Simulation summary

According to rev-vdW-DF2, CdHgSTe in R3m (-3.6% biaxial strain in the (10-10) plane) has an energy relative to the unstrained cell of 14.01 meV/atom and a mean in-plane stress, positive in tension of -2.051 GPa.